Calculated properties

Compound  Space group  Case  Theory  Remark  Result
monoclinic BiS₂Sc  C2/c  -  r2SCAN+rVV10  -  net spin moment 0.00 μ_B/atom
La4Bi3Te  Cmmm  -  r2SCAN+rVV10  -  B0 55 GPa
OsSi  Pm-3m  -  DFT-r2SCAN  -  modulus of rigidity (G) 142 GPa; elastic modulus 371 GPa
trigonal Al₃N₆Pm₈  P3̄m1  -  DFT-r2SCAN  -  V/N 18.6 Å^3/atom
orthorhombic O₆V₂Zn  Cmce  -  DFT-r2SCAN  -  self-trapped hole (STH) binding energy 0.34 eV; depth of the in-gap state of the self-trapped hole 1.70 eV
ZrTa2SnC2  R-3m  -  DFT-r2SCAN  -  density 10.91 g/cm³; formation energy with respect to competing phases 55 meV atom⁻¹; cohesive energy per atom 7.34 eV per atom; DOS at the Fermi level 0.35 per eV per atom
rhombohedral Ag₅O₁₂Sb₄(022̄1) surface  R3m  -  DFT-r2SCAN  perhaps lowered by a distortion  surface energy per unit area 0.84 J m⁻²
scheelite LuO₄V  -  ion: Lu, by: vacancy, directions: 3  r2SCAN+U (on a learned potential's structures, which DFT didn't relax again where its forces were small, with any size correction from that potential's own relaxations)  -  activation barrier for lutetium vacancy migration in three dimensions 2.99 eV
YNi4In  F-43m  (100) surface  PET-MAD  -  MLIP molecular adsorption energy of NH₃ (MLIP-relaxed structures) -1.08 eV
MgGa2Te2Se2  P-3m1  -  r2SCAN+rVV10  -  ΔHf -0.79 eV per atom
tetragonal Cs₂HgO₂  I4/mmm  -  r2SCAN+rVV10  -  ΔHf -1.20 eV per atom
trigonal C₃PbSnTa₂Zr₂(0001) surface  P3m1  -  DFT-r2SCAN  -  surface energy per unit area 0.35 J m⁻²